{"compound": "CuO₈P₂Zn₂", "space_group": "P1̄, no. 2", "method": "MACE-MPA-0 (machine-learned potential)", "Voigt–Reuss–Hill shear modulus [GPa]": 38.77, "Young's modulus (Voigt–Reuss–Hill average) [GPa]": 99.86, "isotropic Poisson ratio (VRH)": 0.288, "longitudinal sound velocity vl (polycrystalline) [km s⁻¹]": 5.574, "polycrystalline transverse sound velocity [km s⁻¹]": 3.042, "elastic Debye temperature θD [K]": 444.8}